Calculations on gaseous B(OiPr)3 (name: triisopropoxyborane) with binary-encounter-Bethe (BEB) theory on Hartree-Fock orbitals with an ωB97M-V threshold (remark: this method missed its lab check) yield a maximum total electron ionization cross section σ_max of 29.2 Å².

Calculations on gaseous Ti(C5Me5)(OMe) (name: methoxo(pentamethylcyclopentadienyl)titanium) with binary-encounter-Bethe (BEB) theory on G0W0 levels//ωB97X-D3(BJ) (remark: not checked against measurements) yield a maximum total electron ionization cross section σ_max of 37.0 Å² and an electron energy at the ionization cross section maximum of 72 eV.